Calculated properties

According to r2SCAN+rVV10, the etch step (*Ge)2(*GeH)GeH + Br(g) → (*Ge)2(*GeH)Ge• + HBr(g) (Br• taking H) on Ge(100)-(2×1), with one H on each dimer atom (1.28 nm² cell) (remark: this method missed its lab check on barriers; no saddle was found; semilocal DFT tends to lower or remove radicals' barriers; the barrier from the intact adsorbed state is unknown; the path is probably at a poor site) has an energy barrier measured from the path's initial state of 0.00 eV and an overall activation barrier including desorption (largest uphill energy difference from any state to a later one) of 0.28 eV. At the PBEsol on HSE06 geometries level, the complex formed by Hf-site Ti and interstitial N in monoclinic hafnium oxide (charge +2, spin 1/2, about C1 symmetry, nucleus: O with 1 N at 1.35 Å, 1 Ti at 2.18 Å and 2 Hf at 2.30 to 2.43 Å, 1.35 Å from the atom with the most spin) shows an isotropic hyperfine parameter a for ¹⁷O of -7.01 MHz, an anisotropic part b of the ¹⁷O hyperfine interaction (A∥ = a_iso + 2b) of -25.3 MHz, a nuclear quadrupole coupling constant of ¹⁷O of -10.3 MHz and a net unpaired spin inside the atomic Voronoi polyhedron of 0.144 electrons. At the r2SCAN on HSE06 geometries level, Cd on Ga's site next to Ge on Ga's site in wurtzite GaN (P63mc) (charge +1, spin 1/2, about C1 symmetry, nucleus: Ga with 4 N at 1.93 to 1.95 Å, 1.95 Å from the atom with the most spin, the higher in isotropic coupling's size of 2 such) (remark: the isotropic part lacks core polarization; in a test radical the isotropic part was over 25% off the all-electron value) shows a Fermi contact term for ⁶⁹Ga of -71.4 MHz and a dipolar hyperfine coupling T(⁶⁹Ga) (A∥ = A_iso + 2T) of 1.73 MHz. According to PBEsol, O substituting for N at the Σ7 (21-30) twin boundary in WC-type TaN (one solute per 0.90 nm² of boundary area) (remark: not checked against measurements) has an E_seg,min (from a substitutional site in bulk TaN, negative if bound) of -1.25 eV. According to rev-vdW-DF2, the band of the symmetric C-H stretch of CH3 bonded to N (2 modes per cell) at the reacting site before the step O-H* + (O)2Hf(C5H5)(NMe2)* → (O)3Hf(C5H5)* + HNMe2 (earlier: HfCp(NMe2)3 binds at O-H and loses NMe2 as HNMe2, then the grafted group loses NMe2 as HNMe2 to another O-H) on SiO2 (amorphous, surface OH: 4.1 nm⁻²) (lateral cell size 1.5 nm²) (remark: such values missed their lab check in r2SCAN+rVV10; one small patch, and a learned potential made the glass) has a harmonic band position averaged over modes with intensities as weights of 2875 cm^-1. According to LAK on r2SCAN geometries, an O atom (bonded to 4 Zn; 3.73 Å from the defect) at an O vacancy (charge 0; the missing O was bonded to 1 Ga and 2 Zn; nearest metals Ga at 1.5 Å, Zn at 1.7 Å, Zn at 2.2 Å, Zn at 3.1 Å and Zn at 3.2 Å) in amorphous In-Ga-Zn oxide (In:Ga:Zn = 1:1:4) (remark: such values missed their lab check; a learned potential made the glass) has a C_Q(¹⁷O) of -2.17 MHz. At the optB88-vdW//rev-vdW-DF2 level, the reaction Al(N(CH3)2)Cl* → Al(N(CH3)2)* + Cl* on Al/Cu-terminated θ-CuAl2(101) (remark: the same calculation in rev-vdW-DF2 missed its lab check) shows an activation barrier relative to the adsorbed reactant of 0.78 eV. At the r2SCAN level, the complex formed by Cu-site Mg and Cu-site Mg in cuprite (cuprous oxide) (charge state +2) (remark: such values missed their lab check) shows an initial-state O 1s core-level shift (CLS) in binding energy vs. pristine bulk, mean over 2 atoms 1.6 Å from the defect centre of 1.08 eV, an oxygen 1s initial-state core-level shift (CLS) in binding energy with respect to the pristine crystal, for the one atom with the lower value among 2 inequivalent types 2.5 Å from the center of the defect of 1.13 eV, an O 1s BE shift vs. defect-free bulk in the initial-state approximation (single atom 2.5 Å from the defect centre, higher-valued of 2 environments at this distance) of 1.21 eV, an initial-state O 1s core-level binding energy shift relative to the pristine crystal for an atom 3.7 Å from the defect center of 0.42 eV and an initial-state O 1s core-level binding energy shift relative to the pristine crystal for an atom 3.8 Å from the defect center of 0.44 eV. According to rev-vdW-DF2//r2SCAN+rVV10, NH2/hydroxylated m-ZrO2(001), bridging OH density 7.5 nm⁻² (adsorbed as the whole molecule, 0.93 per square nanometre) (remark: not checked against measurements) has an adsorption energy (negative if bound) of -1.01 eV. According to HSE06, C on Si's site next to Sc on Si's site in 4H-SiC (P63mc) (in its lowest form at each charge) (remark: a charge isn't stable at this strain; not checked against measurements) has a ΔE_form (+2% biaxial strain, (001) plane, q = +1, EF at VBM) of -46 meV. According to LDA, rutile-structured TiO2 with Ti-site co-substitution of 1 Ga and 1 V per 16-f.u. supercell (lowest-energy configuration found, relaxed to zero stress, space group Cm, parent rutile axes with a ≤ b) (remark: not checked against measurements; undoped rutile TiO2 comes out much too soft; includes local shifts around the defects) has a mean polar displacement Δ_Ti along a of 0.009 Å, a mean Ti polar displacement ⟨ub⟩ of 0.009 Å and a mean Ti polar displacement ⟨uc⟩ of 0.017 Å. According to rev-vdW-DF2 on r2SCAN+rVV10 geometries, the reaction Al-O + H2O → Al-OH + H-O of one molecule with one Al-O bond in vitreous LaAlO3 (one reaction site chosen for a low transition state: 1.71 Å bond, attacked Al 4-fold coordinated by O, leaving O linked to 1 Al and 2 La, making angles of 128° and 130° with the bond) (remark: the same calculation in r2SCAN+rVV10 missed its lab check on reaction energies; a learned potential made the glass; other bonds change too; the search is unsure in glasses with a metal; the attacked bond doesn't fully break; includes a lasting rearrangement of the glass) has an energy of the product minus that of the free molecule plus the empty glass of -0.58 eV. According to r2SCAN with HSE06 band edges, interstitial Pt in tantalum(V) nitride (Cmcm) (remark: a lower state may be missing; such peaks were too low in GaN) has a luminescence band maximum for radiative capture of a hole by the defect with charge 0 of 0.61 eV. At the PBEsol on rescaled r2SCAN geometries level, the bound F–vacancy pair, with the vacancy on the C site, in AlTi2C (P6_3/mmc) (F adjacent to 6 Ti) (remark: not checked against measurements) shows a binding energy of interstitial fluorine to the vacancy excluding ZPE (positive for attraction) of 1.40 eV and an Eb(F–vacancy) for interstitial F (positive = bound, incl. r²SCAN ZPE) of 1.38 eV. According to optB86b-vdW, bilayer WSSe at the midpoint between AbA/BcB and AbA/CaC stacking (bottom layer Se-W-S, top layer S-W-Se, read upward) (+2% in-plane biaxial strain, sites labeled bottom to top, uppercase for anions and lowercase for cations) (remark: not checked against measurements; sensitive to the choice of valence shells) has a total energy minus that of the AbA BcB stacking sequence of 17.10 meV per unit cell and a vertical separation between the closest atomic planes of neighboring layers of 3.117 Å. At the HSE06 at r2SCAN's lattice level, the complex formed by In-site Mg and In-site Si in c-indium oxide (charge 0, C1 symmetry, local vibrational mode: the 3rd highest of 6 found about its light atoms) (remark: its lab check passed, but had no case like this; the structure may be metastable in r2SCAN; further local modes may be missing) shows a harmonic frequency of 752 cm^-1. According to RPBE on rescaled r2SCAN geometries, a suspended (110)-oriented film, 2.29 nm in thickness, of osmium monosilicide (Pm-3m) (thickness of 11 atomic planes) (remark: this method missed its lab check on elements' work functions) has a Φ of 4.92 eV. According to LDA, Hf0.5Zr0.5O2:(Al,Cl) in the polar Pca2₁ phase, 6.25% cation-site Al and 3.12% anion-site Cl (mechanically free, single Hf15Zr15Al2O62Cl2 SQS, monodomain, long axis as 1, polarization as 3, sign of P taken from the fluorite reference) (remark: not checked against measurements) has an elastic stiffness constant C44 of 87 GPa, an elastic stiffness constant C55 of 77 GPa and an elastic stiffness constant C66 of 117 GPa. According to RPBE//rev-vdW-DF2, the reaction cyclo[CH2CH2CH2CH2CH]* → cyclo[CH2CH2CH2CHCH]* + H* on Cu(111) has an activation barrier relative to the adsorbed reactant of 0.68 eV. According to DD-PBE0 on HSE06 geometries, Mg-site Cr in magnesium oxide (charge 0, spin 2, about D4h symmetry, nucleus: O with 1 Cr at 2.07 Å and 5 Mg at 2.12 to 2.13 Å, 2.07 Å from the atom with the most spin, mean of 2 alike) has an isotropic hyperfine parameter a for ¹⁷O of 1.30 MHz, an anisotropic part b of the ¹⁷O hyperfine interaction (A∥ = a_iso + 2b) of 0.70 MHz, a nuclear quadrupole coupling constant of ¹⁷O of -1.10 MHz and a net unpaired spin inside the atomic Voronoi polyhedron of 0.033 electrons. At the HSE06 on r2SCAN geometries level, an In atom (bonded to 6 O; 3.90 Å from the defect) at an O vacancy (charge 0; the missing O was bonded to 1 In, 1 Ga and 2 Zn; nearest metals Ga at 1.7 Å, Zn at 2.0 Å, In at 2.4 Å, Zn at 2.5 Å and Ga at 3.2 Å) in amorphous In-Ga-Zn-O (In:Ga:Zn = 3:2:1) (remark: such values missed their lab check, which had only other elements; a learned potential made the glass) shows a C_Q(¹¹⁵In) of 305 MHz. At the r2SCAN-D4//ωB97X-D3(BJ) level, the pre-reaction complex of the gas-phase ligand exchange TaH2Br3 + BH3 → TaH3Br2 + BH2Br (singlet state) (remark: not checked against measurements) shows a H(298 K) − ΣH(free reactants, 298 K) of -172.1 kJ/mol. According to rev-vdW-DF2, RuO4 on CH3-precovered Ru(0001) (5.9 CH3/nm²) (simulation cell of 1.02 nm² in the surface plane) (remark: an adsorbed state may be short-lived; it may split as it lands) has a Bader charge on the adsorbate (net) of -2.25 e, a work function change upon adsorption, ΔΦ of 0.99 eV and a highest harmonic vibrational frequency of the adsorbate of 621 cm^-1. At the r2SCAN level, P_Si at the Σ9 (221)[1-10] STGB in fluorite-type CoSi2 (2.36 solutes per nm² of boundary) shows a minimum P-Co distance of 2.16 Å, a minimum P-Si distance of 2.26 Å, a net atomic charge of the P solute from Bader analysis of -0.70 e and a solute-induced expansion normal to the boundary (relative to the clean boundary) of -0.02 Å.